CuGePS (space group R3m) by r2SCAN → transmittance of daylight through a film 10 nm thick 51 %, plasmonic quality −ε1/ε2 at 633 nm 0.00, reflectance at 633 nm 31 %, contrast of the reflectance between polarisations at 633 nm 8 points, mean ε2 of the transitions between bands from 800 to 2500 nm 3.1, mean absorption of a small sphere in water from 700 to 1350 nm 2.5 μm² per μm³
tetragonal Sn$_{3}$Mg$_{5}$K$_{2}$ (space group I4/mmm, tetragonal) by r2SCAN → transmittance of daylight through a film 10 nm thick 15 %, plasmonic quality −ε1/ε2 at 633 nm 0.00, reflectance at 633 nm 53 %, contrast of the reflectance between polarisations at 633 nm 6 points, mean ε2 of the transitions between bands from 800 to 2500 nm 6.2, mean absorption of a small sphere in water from 700 to 1350 nm 1.83 μm² per μm³
tetragonal ordered Hg$_{0.2}$Cd$_{0.8}$O (space group I4/m, tetragonal) by r2SCAN+rVV10 → transmittance of daylight through a film 10 nm thick 67 %, plasmonic quality −ε1/ε2 at 633 nm 0.00, reflectance at 633 nm 24 %, contrast of the reflectance between polarisations at 633 nm 1 points
hexagonal VLaGe$_{3}$ (space group P6$_{3}$/mmc, hexagonal) by r2SCAN+rVV10 → transmittance of daylight through a film 10 nm thick 14 %, plasmonic quality −ε1/ε2 at 633 nm 0.00, reflectance at 633 nm 56 %, contrast of the reflectance between polarisations at 633 nm 2 points, mean ε2 of the transitions between bands from 800 to 2500 nm 18.7, mean absorption of a small sphere in water from 700 to 1350 nm 2.37 μm² per μm³